{"compound": "surface reaction BBB_ads → B2_ads + B_ads on single-crystal Ir(111)", "method": "harmonic transition-state theory on rev-vdW-DF2", "remark": "this method missed its lab check on barriers", "lg(k_fwd/s⁻¹) at 200 °C": 6.0, "lg(k_fwd/s⁻¹) at 300 °C": 7.2, "lg(k_fwd/s⁻¹) at 400 °C": 8.1, "log10(k_rev/s⁻¹) at 300 °C, per site at unit coverages": 6.2}
{"compound": "*HCOOH + *Cl → *HCOO + *HCl on Cu(111)", "method": "harmonic transition-state theory on rev-vdW-DF2", "remark": "this method missed its lab check on barriers", "log10 k_fwd (s⁻¹ per site, unit coverages) at 200 °C": 6.2, "log10 k_fwd (s⁻¹ per site, unit coverages) at 300 °C": 7.4, "log10 k_fwd (s⁻¹ per site, unit coverages) at 400 °C": 8.3, "log10(k_rev/s⁻¹) at 300 °C, per site at unit coverages": 12.0}